| formula | space group | case | method | remark | result |
|---|---|---|---|---|---|
| V5Ge3 | P63/mcm | +1% uniaxial strain along [1-100] | DFT (PBEsol) | - | mean density of states in a window of roughly ±0.4 eV centred on E_F 0.971 states/eV per atom; spin polarization near the Fermi level 1.81 %; max. atomic spin moment m_s 0.437 μB; strain energy 0.193 meV per atom; axial stress under uniaxial loading (tensile positive) 1.107 GPa |
| C16H6N4O4 | P21 | at 6 GPa | PET-OMAD-S+D3(BJ) (machine-learned potential) | without LO-TO splitting | highest optical phonon frequency at Γ 3253 cm-1 |